DFT results

| Crystal | Space group | System | Method | Remark | Substitution energy [eV] |
|---|---|---|---|---|---|
| hexagonal NbCrAlC | No. 186 | carbon-site chlorine, 1 in 8 | LDA | - | 2.16 |
| hexagonal Ni2AsBi | No. 187 | bismuth-site lead, 1 in 8 | PBE | doubtful: it includes the strain energy of another functional's geometry | 0.09 |
| NbP | I41md | As substituting for P, under -2% of biaxial strain in the (001) plane, 1 in 18 | LDA | doubtful: it includes the strain energy of another functional's geometry | 0.81 |
| trigonal Ge4SiC | No. 156 | germanium-site aluminum (site 4 of 4), 1 in 16 | PBE | - | 0.38 |
| tetragonal SrCd2PAs | No. 99 | cadmium-site gallium, 1 in 12 | PET-OMat-S (machine-learned potential) | - | 0.06 |
| tetragonal GeCS4 | No. 82 | germanium-site aluminum, 1 in 5 | PBEsol | - | -0.65 |
| triclinic Ti2NbVO8 | No. 1 | titanium-site cobalt (site 2 of 2), 1 in 6 | r²SCAN | doubtful: it includes the strain energy of another functional's geometry | 5.80 |
| trigonal ordered GaP0.5Sb0.5 | No. 156 | gallium-site lead (next to 3 P and 1 Sb), 1 in 18 | r²SCAN | - | 1.25 |